Calculated properties

According to a mean-field microkinetic model on optB88-vdW//rev-vdW-DF2 (worse than guessing on published processes), thermal (plasma-free) ALD of Ru on Ru(0001), Ru(CO)5 + H2O chemistry (doses: 10 Pa for 2 s then 100 Pa for 10 s, with 5 s purges) (remark: this model missed its lab check; the model has no sink for the precursor's carbon, so any that stays limits growth; unlimited, CVD-like growth from an endless supply of gas, with solid C favoured) has a net Ru loading per cycle at T = 200 °C of 4700 atoms/nm².